Computed values

With r²SCAN, we obtain for PbRbTe2 [#140] a mean atomic volume of 38.5 Å³/atom.
With r²SCAN, we obtain for Cd2LaRh [Cmcm] (+1% uniaxial strain along [010]) a mean atomic volume of 22.9 Å³/atom.
With r²SCAN, we obtain for AsBrCa3Cl2 [#123] (lattice fixed to that of Ca3PBrCl2) a compression modulus of 46 GPa.
Calculations on Cu4Ni2SiGeO10 [Cm] (+1.5% uniaxial strain along [001]) with r²SCAN yield a longest center-to-vertex distance in the Ni coordination polyhedron of 2.168 Å and an average strain perpendicular to the loading direction of -0.525 %.